Computed values

compound & case & functional & shortest Sn-Si contact [Å] & shortest Sn-Co contact [Å] & dilation normal to the GB plane relative to the clean GB [Å] \\
\hline
tin on the Co sublattice at the Σ11 (113)[1-10] symmetric tilt grain boundary in fluorite CoSi$_2$ & areal solute density 1.07 atoms/nm² & r2SCAN meta-GGA & 2.58 & 2.64 & 0.15 \\